Computed values

[DFT (r2SCAN)] K4MgCdSn2 (P-6m2): Bader partial charge averaged over K sites = 0.71 e, Bader partial charge averaged over Mg sites = 1.15 e, Bader partial charge averaged over Cd sites = -0.28 e, Bader partial charge averaged over Sn sites = -1.85 e
[DFT (r2SCAN)] orthorhombic K₂Li₄AsP (Pmm2): Bader partial charge averaged over K sites = 0.74 e, Bader partial charge averaged over Li sites = 0.85 e, Bader partial charge averaged over As sites = -2.42 e, Bader partial charge averaged over P sites = -2.45 e
[DFT (r2SCAN)] tetragonal Co₄Rh (I4/m): Bader partial charge averaged over Co sites = 0.14 e, Bader partial charge averaged over Rh sites = -0.56 e
[DFT (r2SCAN)] tetragonal V₂Rh₉Zn (P4/mmm): Bader partial charge averaged over V sites = 1.31 e, Bader partial charge averaged over Rh sites = -0.34 e, Bader partial charge averaged over Zn sites = 0.49 e
[DFT (r2SCAN)] tetragonal Ti₅Ga₃ (I4/mcm): Bader partial charge averaged over Ti sites = 0.98 e, Bader partial charge averaged over Ga sites = -1.64 e
[DFT (r2SCAN)] tetragonal CsBa₂Ni₂H₁₁ (I4/mmm): Bader partial charge averaged over Cs sites = 0.80 e, Bader partial charge averaged over Ba sites = 1.46 e, Bader partial charge averaged over Ni sites = 0.38 e, Bader partial charge averaged over H sites = -0.41 e
[DFT (r2SCAN)] orthorhombic NiCoPdS₄ (Imma): Bader partial charge averaged over Ni sites = 0.71 e, Bader partial charge averaged over Co sites = 0.77 e, Bader partial charge averaged over Pd sites = 0.32 e, Bader partial charge averaged over S sites = -0.45 e
[DFT (r2SCAN)] rhombohedral Rh₂Se₃ (R3̄c): Bader partial charge averaged over Rh sites = 0.35 e, Bader partial charge averaged over Se sites = -0.23 e
[r2SCAN+rVV10] cubic BaCaAuSb (F4̄3m): Bader partial charge averaged over Ba sites = 1.24 e, Bader partial charge averaged over Ca sites = 1.44 e, Bader partial charge averaged over Au sites = -1.08 e, Bader partial charge averaged over Sb sites = -1.59 e
[r2SCAN+rVV10] orthorhombic MgCdSe₂ (Pmc2₁): Bader partial charge averaged over Mg sites = 1.65 e, Bader partial charge averaged over Cd sites = 0.82 e, Bader partial charge averaged over Se sites = -1.24 e
[DFT (r2SCAN)] Sr10Mg5W2Mo3O30 (C2/m): Bader partial charge averaged over Sr sites = 1.64 e, Bader partial charge averaged over Mg sites = 1.76 e, Bader partial charge averaged over W sites = 3.13 e, Bader partial charge averaged over Mo sites = 2.87 e, Bader partial charge averaged over O sites = -1.34 e
[DFT (r2SCAN)] orthorhombic MgNi₂As (Cmcm): Bader partial charge averaged over Mg sites = 1.62 e, Bader partial charge averaged over Ni sites = -0.44 e, Bader partial charge averaged over As sites = -0.74 e
[DFT (r2SCAN)] Pb3UO6 (Pnma): Bader partial charge averaged over Pb sites = 1.36 e, Bader partial charge averaged over U sites = 2.98 e, Bader partial charge averaged over O sites = -1.18 e
[DFT (r2SCAN)] orthorhombic ZrVFe (Amm2): Bader partial charge averaged over Zr sites = 1.18 e, Bader partial charge averaged over V sites = -0.10 e, Bader partial charge averaged over Fe sites = -1.08 e
[r2SCAN+rVV10] monoclinic Cs₂Tl₃InBr₆ (C2/m): Bader partial charge averaged over Cs sites = 0.83 e, Bader partial charge averaged over Tl sites = 0.67 e, Bader partial charge averaged over In sites = 0.72 e, Bader partial charge averaged over Br sites = -0.73 e
[r2SCAN+rVV10] orthorhombic KLiI₂ (Cmcm): Bader partial charge averaged over K sites = 0.84 e, Bader partial charge averaged over Li sites = 0.89 e, Bader partial charge averaged over I sites = -0.87 e
[DFT (r2SCAN)] trigonal Ba₂Pd₄InSn (P3̄m1): Bader partial charge averaged over Ba sites = 1.29 e, Bader partial charge averaged over Pd sites = -0.73 e, Bader partial charge averaged over In sites = 0.26 e, Bader partial charge averaged over Sn sites = 0.10 e
[r2SCAN+U] Tl2HgNpBr6 (R3): Bader partial charge averaged over Tl sites = 0.72 e, Bader partial charge averaged over Hg sites = 0.03 e, Bader partial charge averaged over Np sites = 2.17 e, Bader partial charge averaged over Br sites = -0.61 e
[DFT (r2SCAN)] cubic BaMgGe (P2₁3): Bader partial charge averaged over Ba sites = 1.20 e, Bader partial charge averaged over Mg sites = 1.36 e, Bader partial charge averaged over Ge sites = -2.56 e
[DFT (r2SCAN)] orthorhombic Sc₁₄HfNb (Amm2): Bader partial charge averaged over Sc sites = 0.44 e, Bader partial charge averaged over Hf sites = -2.10 e, Bader partial charge averaged over Nb sites = -3.10 e
[DFT (r2SCAN)] Pt3GaSi2 (P21/m): Bader partial charge averaged over Pt sites = -1.06 e, Bader partial charge averaged over Ga sites = 0.75 e, Bader partial charge averaged over Si sites = 1.21 e
[DFT (r2SCAN)] trigonal Hf₄In₂BN (P3̄m1): Bader partial charge averaged over Hf sites = 1.52 e, Bader partial charge averaged over In sites = -0.91 e, Bader partial charge averaged over B sites = -2.19 e, Bader partial charge averaged over N sites = -2.05 e
[r2SCAN+rVV10] monoclinic Ba₃Ge₂As₄ (C2/c): Bader partial charge averaged over Ba sites = 1.35 e, Bader partial charge averaged over Ge sites = 0.37 e, Bader partial charge averaged over As sites = -1.20 e
[DFT (r2SCAN)] rhombohedral Rb₂PbPuO₆ (R3̄m): Bader partial charge averaged over Rb sites = 0.86 e, Bader partial charge averaged over Pb sites = 1.83 e, Bader partial charge averaged over Pu sites = 2.72 e, Bader partial charge averaged over O sites = -1.04 e
[DFT (r2SCAN)] orthorhombic LiAlS₂ (Pna2₁): Bader partial charge averaged over Li sites = 0.89 e, Bader partial charge averaged over Al sites = 2.36 e, Bader partial charge averaged over S sites = -1.62 e
[DFT (r2SCAN)] tetragonal Sr₄RhAu (P4/mmm): Bader partial charge averaged over Sr sites = 1.17 e, Bader partial charge averaged over Rh sites = -2.54 e, Bader partial charge averaged over Au sites = -2.13 e
[DFT (r2SCAN)] AuVSe2 (P63/mmc): Bader partial charge averaged over Au sites = 0.06 e, Bader partial charge averaged over V sites = 1.32 e, Bader partial charge averaged over Se sites = -0.69 e
[DFT (r2SCAN)] orthorhombic Ti₃TaRh₄ (Pmma): Bader partial charge averaged over Ti sites = 1.43 e, Bader partial charge averaged over Ta sites = 1.19 e, Bader partial charge averaged over Rh sites = -1.37 e
[DFT (r2SCAN)] triclinic CsNa₃PbO₄ (P1̄): Bader partial charge averaged over Cs sites = 0.81 e, Bader partial charge averaged over Na sites = 0.86 e, Bader partial charge averaged over Pb sites = 1.80 e, Bader partial charge averaged over O sites = -1.30 e
[DFT (r2SCAN)] orthorhombic Ca₂CuSi₃ (Fmmm): Bader partial charge averaged over Ca sites = 1.40 e, Bader partial charge averaged over Cu sites = -0.60 e, Bader partial charge averaged over Si sites = -0.73 e
[DFT (r2SCAN)] rhombohedral Sc₃CrS₆ (R3̄): Bader partial charge averaged over Sc sites = 1.87 e, Bader partial charge averaged over Cr sites = 1.44 e, Bader partial charge averaged over S sites = -1.18 e
[DFT (r2SCAN)] ScCo5Zn7 (Imm2): Bader partial charge averaged over Sc sites = 1.61 e, Bader partial charge averaged over Co sites = -0.28 e, Bader partial charge averaged over Zn sites = -0.03 e